First-principles data

sample 4 of the junction between Si0.5Ge0.5 and amorphous Ti0.33(Si,Ge)0.67 with Sn in place of Ge (atomic layer 2, site 4, first coordination shell: 1 Ti, 3 Ge, 1 Si)
functional: a tunnelling model on HSE06+SOC
log₁₀[ρc/(Ω cm²)]: -8.94

Al for Ge in plane 2 (site 4, with 1 Ti, 3 Ge and 1 Si as neighbours) at a contact of amorphous Ti0.33(Si,Ge)0.67 on Si0.5Ge0.5, sample 4
functional: a tunnelling model on r2SCAN (VASP, relaxed)
log₁₀[ρc/(Ω cm²)]: -9.16

B in a void of the film (site 1, with 1 Ti, 1 Ge and 2 Si as neighbours) at a contact of amorphous Ti0.50(Si,Ge)0.50 on Si0.5Ge0.5, sample 14
functional: a tunnelling model on r2SCAN (VASP, relaxed)
log₁₀[ρc/(Ω cm²)]: -9.07

C substituting for Si in plane 3 (site 1, 4 Si neighbors) at the a-Ni0.50Si0.50/Si interface, sample 1
functional: a tunnelling model on r2SCAN (VASP, relaxed)
log₁₀[ρc/(Ω cm²)]: -9.05